Calculated properties

TaNbPd6 (space group Pmm2) by r²SCAN => reflectance at 450 nm 56 %, reflectance at 550 nm 54 %, reflectance at 633 nm 57 %, reflectance at 650 nm 57 %
CaCo2P2 (space group I4/mmm) by r²SCAN => reflectance at 450 nm 41 %, reflectance at 550 nm 45 %, reflectance at 633 nm 47 %, reflectance at 650 nm 45 %
Sc3Pd2Ga3 (space group P-62m) by r²SCAN => reflectance at 450 nm 49 %, reflectance at 550 nm 56 %, reflectance at 633 nm 58 %, reflectance at 650 nm 59 %
Y5Ir2Sb (space group I4/mcm) by r²SCAN => reflectance at 450 nm 44 %, reflectance at 550 nm 48 %, reflectance at 633 nm 45 %, reflectance at 650 nm 45 %
Ca4Cu3Ge (space group Pmm2) by r²SCAN => reflectance at 450 nm 41 %, reflectance at 550 nm 52 %, reflectance at 633 nm 54 %, reflectance at 650 nm 54 %
YCuP2 (space group P4/nmm) by r²SCAN => reflectance at 450 nm 36 %, reflectance at 550 nm 42 %, reflectance at 633 nm 44 %, reflectance at 650 nm 45 %
EuCu2Ga3 (space group P6/mmm) by r²SCAN => reflectance at 450 nm 55 %, reflectance at 550 nm 64 %, reflectance at 633 nm 67 %, reflectance at 650 nm 67 %
Rh2PdPt (space group P4mm) by r²SCAN => reflectance at 450 nm 76 %, reflectance at 550 nm 79 %, reflectance at 633 nm 80 %, reflectance at 650 nm 80 %
ZrNiRuGa (space group F-43m) by r²SCAN => reflectance at 450 nm 51 %, reflectance at 550 nm 47 %, reflectance at 633 nm 48 %, reflectance at 650 nm 49 %
CaNi4Si2 (space group I4/mcm) by r²SCAN => reflectance at 450 nm 37 %, reflectance at 550 nm 40 %, reflectance at 633 nm 57 %, reflectance at 650 nm 59 %
LaY2Ni2B2N3 (space group I4/mmm) by r²SCAN => reflectance at 450 nm 29 %, reflectance at 550 nm 28 %, reflectance at 633 nm 27 %, reflectance at 650 nm 28 %
Y4SiSe3 (space group Pm-3m) by r²SCAN => reflectance at 450 nm 30 %, reflectance at 550 nm 28 %, reflectance at 633 nm 29 %, reflectance at 650 nm 30 %